DFT results

r2SCAN run on AlPd2Sr2 (Fdd2) finished: shear modulus = 24.2 GPa, Young's modulus E = 63.2 GPa, transverse contraction ratio = 0.31, D_calc = 5.59 g/cm3, bulk modulus (K) = 53.7 GPa, universal anisotropy = 0.16
r2SCAN+rVV10 run on Ta2Ba3Se8 (P2) finished: Bader partial charge averaged over Ba sites = 1.50 e, Bader partial charge averaged over Ta sites = 1.91 e, Bader partial charge averaged over Se sites = -1.04 e
r2SCAN run on ReCd3Na3O8 (R-3m) finished: ab-plane hole mass = 0.84 mₑ, hole effective mass along the c axis = 17 mₑ
r2SCAN+U run on PtNiO2 (R-3m) finished: ε′(633 nm) = -3.7, optical dielectric constant (imaginary part, 633 nm) = 5.7
r2SCAN+rVV10 shifted to the HSE06 gap run on BiSr4S2 (Cmcm) finished: real part of the refractive index for E ∥ a at 589 nm = 2.80, n_b(589 nm) = 2.55, refractive index for 589 nm light polarised parallel to the c-axis = 2.58
r2SCAN run on ZrSc6Y2 (P-62m) finished: ρλ along the worst axis = 40.0 ×10⁻¹⁶ Ω m², spin polarization P of the electric current = 3 %
r2SCAN run on CoNbSi (P4/nmm) finished: unscreened Drude plasma frequency ħω_p = 2.75 eV, unscreened plasma energy (minimum over polarisation directions) = 2.47 eV, lowest volume plasmon energy E_p = 20.93 eV, fraction of incident sunlight absorbed by an opaque specimen = 43 %, VLT (10 nm film) = 22 %, hyperbolic window width = 0.00 eV
r2SCAN run on Pt4PdCa2Ge3 (P-4m2) finished: Ge 4p electron count per atom (filled states) = 3.0, centroid of the occupied Ge 4p PDOS (E_F = 0) = -4.09 eV
r2SCAN run on Sc2SnS (R-3m) finished: distance between the nearest scandium and sulfur atoms = 2.56 Å, distance between the nearest scandium and tin atoms = 3.03 Å
r2SCAN+rVV10 run on PuTl2RbI6 (R3) finished: volume = 47.4 Å³ per atom
r2SCAN+rVV10 run on NaClO2·3H2O (P-1) finished: ΔE_hull = 96 meV/atom, cohesive energy = 3.35 eV per atom, D_calc = 1.85 g/cm3
r2SCAN run on AgMgSr (P-62m) finished: hyperbolic window width = 0.00 eV, average interband contribution to Im(ε) in the 800–2500 nm range = 33
r2SCAN run on Al2GaZn2 (C2/m) finished: hyperbolic window width = 0.00 eV, average interband contribution to Im(ε) in the 800–2500 nm range = 80
r2SCAN run on PtCa2O4 (Cmmm) finished: E_form = -2.21 eV per atom
r2SCAN run on Zn2Rh4NiGe (P4/mmm) finished: CIELAB lightness L* = 80, CIELAB a* = 0.00, b* (CIELAB color) = 2, C* (CIELAB color) = 2
r2SCAN+rVV10 run on C2H8N4O3 (P21/c) finished: electron m* at 5° relative to [101] = 2.2 mₑ, effective electron mass in the b direction = 3.1 mₑ, electron m* at 16° relative to [10−1] = 8.0 mₑ
r2SCAN run on Ag9Mg3Sr (C2/m) finished: plasma energy = 5.59 eV, v_F,rms = 8.57 ×10⁵ m/s, bulk resistivity × electron mean free path = 14.1 ×10⁻¹⁶ Ω m², lowest plasma frequency ω_p = 5.39 eV, maximum plasma energy ħω_p = 5.75 eV, figure of merit ρλ along the optimal transport axis = 13.5 ×10⁻¹⁶ Ω m²
r2SCAN run on Fe4Ni3Pd (Pmma) finished: site-resolved magnetic moment (Pd) = 0.30 Bohr magnetons
r2SCAN run on Bi4Pd2Rh (C2/m) finished: Bi 6p electron count per atom (filled states) = 3.1, centroid of the occupied Bi 6p PDOS (E_F = 0) = -3.10 eV
r2SCAN run on Ir2MnTi (Fm-3m) finished: Im ε_inter at ħω = 3 eV = 28, Im ε_inter at ħω = 5 eV = 12
r2SCAN+rVV10 run on Bi4In3Ba2 (Cmce) finished: N(E_F) including spin-orbit coupling = 0.46 per eV per atom
r2SCAN run on AlZn3Au4Ca2 (P-4m2) finished: N_3d(E_F) of Ca in states/(eV·Ca atom) = 0.51, N_5d(E_F) of Au in states/(eV·Au atom) = 0.074, N_3d(E_F) of Zn in states/(eV·Zn atom) = 0.007, N_3p(E_F) of Al in states/(eV·Al atom) = 0.79
r2SCAN run on SnHg3H4 (P-1), 119Sn Mössbauer effect finished: Sn IS vs. CaSnO3 or SnO2 = 2.83 mm/s, Sn quadrupole splitting = -0.67 mm/s, electric field gradient V_zz at Sn = 7.82 ×10²¹ V/m², EFG asymmetry (Sn) = 0.42
r2SCAN+rVV10 run on RbNaTiS3 (Cmcm) finished: m_e* = 0.89 mₑ